MgZn4Te2Se3 [P1] | DFT (LDA) | electron effective mass m* 0.09 m_e
half-Heusler ZrRuTe | DFT-HSE06 | electron effective mass m* 0.66 m_e
BaSn2S3 [I4/mmm] | DFT-PBEsol (remark: doubtful: the gap is so narrow that the bands may be inverted) | electron effective mass m* 0.11 m_e
Ag5InF8 [I-4] | vdW-DF2 (remark: doubtful: the gap is so narrow that the bands may be inverted) | electron effective mass m* 0.41 m_e
Mg3In2O6 [R3m] | AK13 | electron effective mass m* 0.55 m_e
Ba2V2O7 [C2/m] | DFT-r2SCAN (remark: doubtful) | electron effective mass m* 2.61 m_e
Cs2NaRhI4Br2 [C2/m] | DFT-PBEsol (remark: doubtful) | electron effective mass m* 0.91 m_e
ordered Ba0.5Ca0.5O [P6_3/mmc] | WC | electron effective mass m* 0.71 m_e
K3Cu2AgC6 [C2/m] | DFT-PBEsol (remark: doubtful: it relaxed to a cell whose proportions differ from the given one's by over 8%) | electron effective mass m* 0.53 m_e
Sn6SiO8 [F-43m] | DFT (LDA) | electron effective mass m* 0.46 m_e
AuH4WNS4 [I-4] | DFT (LDA) | electron effective mass m* 3.02 m_e
SrZnSi2N4 [I-4] | WC | electron effective mass m* 0.32 m_e
Na2MgSiTe4 [I-4] | DFT-PBEsol | electron effective mass m* 0.63 m_e
CuGa3P2S2 [P-4m2] | DFT-HSE06 | electron effective mass m* 0.18 m_e
Sr3SiO [Imma] | r2SCAN+D3(BJ) | electron effective mass m* 0.13 m_e
K2TeI4 [I4/mmm] | BEEF-vdW | electron effective mass m* 0.52 m_e